Calculated properties

LDA gives zincblende CdSe a calculated energy gap of 0.36 eV. Experiment gives it a band gap of 1.7 eV (zincblende, 300 K). Stillinger-Weber (force field) gives Cd1 Hg1 S4 Zn2 (I-4) (remark: without LO-TO splitting) a maximum zone-center phonon frequency (no LO-TO splitting) of 454 cm^-1. HLE16 predicts that Bi1 Ge1 Mg2 P3 Si1 (P1) has a calculated energy gap of 1.43 eV. r2SCAN predicts that Al1 As4 Ga1 Mg1 Sn1 (I-4) (at 1 GPa) has a lowest Γ-point phonon frequency excluding acoustic modes (imaginary reported as negative) of 74.96 cm^-1.